Computed values

crystal	case	method	remark	result
amorphous H12Si108 (a-Si:H, 10 at.% H)	reaction Si-Si + H2 → Si-H + H-Si of one molecule with one Si-Si bond, Si bonded to 4 Si is attacked and Si bonded to 4 Si leaves, its back bonds at 93°, 104° and 139° to the one 2.34 Å bond chosen for a low TS	PBE0-D3(BJ) on r2SCAN+rVV10 geometries	the same calculation in r2SCAN+rVV10 missed its lab check on reaction energies; a learned potential made the glass; some cells of the glass have a lower form	reaction energy (from the free gas and the empty glass, negative if favourable) -0.01 eV
methylated amorphous SiO2 with 2.8 Si-CH3/nm² and 1.4 OH/nm² (model of SiOCH)	reaction nPrCOOH → C4H7O2* + H* (by O-H scission, opening one of the surface's Si-O bonds; nPrCOOH = butanoic acid), 1.45 nm² supercell	rev-vdW-DF2//r2SCAN+rVV10	not checked against measurements; one patch of a glass that a learned potential made; the slab may have a lower form	reaction energy (from the separated reactants to the adsorbed products) 0.17 eV
chlorine transfer from adsorbed SiBrCl3 to the Si-terminated TiSi(210) surface (b < c < a setting) to form adsorbed SiBrCl2	-	rev-vdW-DF2	not checked against measurements	reaction energy (each species adsorbed separately) -1.80 eV
cleavage of fluorine from surface-bound Al(C2H5)2F, with Al(C2H5)2 and F both staying adsorbed, on Al3Ta(110) terminated by aluminum	-	r2SCAN+rVV10//rev-vdW-DF2	this method puts whole depositions too far uphill	reaction energy (each species adsorbed separately) 0.81 eV
CHCHNH(a) → CHCHN(a) + H(a) on NiAl(110)-Al/Ni	-	r2SCAN+rVV10//rev-vdW-DF2	not checked against measurements	reaction energy (each species adsorbed separately) 0.04 eV
IrCl* dissociation to Ir* and Cl* on the Ir(111) surface	-	r2SCAN+rVV10//rev-vdW-DF2	this method puts whole depositions too far uphill	reaction energy (each species adsorbed separately) 0.85 eV
cleavage of iodine from surface-bound SiBr2I, with SiBr2 and I both staying adsorbed, on TaSi2(10-12) terminated by silicon	-	r2SCAN+rVV10//rev-vdW-DF2	not checked against measurements; the surface itself rearranges	reaction energy (each species adsorbed separately) -0.42 eV
dissociation of adsorbed N2H4 into 2 adsorbed NH2 on Ru(0001) at an O precoverage of 11.8 nm⁻²	surface cell area 1.02 nm²	optB88-vdW//rev-vdW-DF2	not checked against measurements	reaction energy (each species adsorbed separately) -0.78 eV
dissociation of adsorbed CH3N into adsorbed CH3 and an adsorbed N atom on Al-terminated γ-TiAl(110)	-	r2SCAN+rVV10//rev-vdW-DF2	not checked against measurements; the slab's lower magnetic state isn't used	reaction energy (each species adsorbed separately) -0.62 eV
cleavage of hydrogen from surface-bound SiH3F, with SiH2F and H both staying adsorbed, on Mo3Si(110) terminated by silicon	-	RPBE//rev-vdW-DF2	not checked against measurements	reaction energy (each species adsorbed separately) 0.38 eV
the reaction Cu(Cp)* + O* → Cu* + cyclo[CH(O)CHCHCHCH]* on Cu(111)	-	rev-vdW-DF2	this method puts whole depositions too far uphill	reaction energy (each species adsorbed separately) 0.81 eV
bare tungsten(110)	reaction Mo(CO)6 → Mo(CO)5* + CO* at a full inhibitor layer of N,N-dimethylaniline (bound by PhNMe2 → C8H10N* + ½ H2; 2.0 per nm²), less one molecule per cell,, 1.48 nm² supercell	rev-vdW-DF2//r2SCAN+rVV10	not checked against measurements; other bonds change too	reaction energy (from the separated reactants to the adsorbed products) -4.79 eV
CH2NH(a) → CHNH(a) + H(a) on HfN(100)-Hf/N	-	r2SCAN+rVV10//rev-vdW-DF2	not checked against measurements; the program warned about an electronic state	reaction energy (each species adsorbed separately) 0.15 eV
cleavage of iodine from surface-bound Al(CH3)2ClI, with Al(CH3)2Cl and I both staying adsorbed, on Al3Ti(110) terminated by aluminum	-	optB88-vdW//rev-vdW-DF2	this method puts whole depositions too far uphill; an adsorbate has partly split	reaction energy (each species adsorbed separately) 0.09 eV
the reaction Pt(CH3)* + O* → Pt(CH2)* + OH* on Pt(111)	-	optB88-vdW//rev-vdW-DF2	this method puts whole depositions too far uphill	reaction energy (each species adsorbed separately) 0.08 eV
dissociation step *COH → *OH + *C on the (110) facet of CoAl terminated by both Al and Co	-	rev-vdW-DF2	not checked against measurements	reaction energy (each species adsorbed separately) -0.20 eV